Calculated properties

SnHfTe4 (space group P-3m1) by PBE+D3(BJ) → V/N 30.0 Å³ per atom
GdYO3 (space group P3m1) by DFT (PBEsol) → E_f -3.60 eV/atom
Ga6P4AsSb (space group Cm) by SevenNet-0 (machine-learned potential) → θD from elastic constants 291.7 K
InY5N6 (space group P2/m) by PET-MAD-S 1.6 (machine-learned potential) → E_f -1.67 eV/atom
GaIn2AsSb2 (space group Imm2), +1.2% biaxial strain in the (010) plane by PET-OMat-S (machine-learned potential) → softest optical mode frequency at q = 0 (negative if unstable) 43.08 cm^-1
MgCaNH (space group I4_1md), +1.5% biaxial strain in the (100) plane by PBE+D3(BJ) → V/N 13.3 Å³ per atom
Cd4SSe2Te (space group P3m1) by r2SCAN meta-GGA → E_f -0.69 eV/atom
Al2GaInSe6 (space group R3), -1% uniaxial strain along [11-20] by PET-MAD-S 1.6 (machine-learned potential) → strain energy 0.636 meV atom⁻¹, σ (uniaxial, tension positive) -0.927 GPa
W (space group Im-3m) by r2SCAN meta-GGA → bulk modulus B 332 GPa [experiment: bulk modulus = 312 GPa]
Ti2ZrPb3O9 (space group Pmm2), -3% biaxial strain in the (010) plane by PET-OMat-S+D3(BJ) (machine-learned potential) → strain energy 14.31 meV atom⁻¹, mean biaxial stress (tension positive) -6.143 GPa
PtMnTe2 (space group Pmma) by vdW-DF-cx → magnetic moment per atom 0.81 μB/atom
WRe3S2Se6 (space group P3m1) by rVV10 (remark: doubtful) → density of electronic states g(E) within roughly 0.4 eV on either side of the Fermi level 0.696 states/eV per atom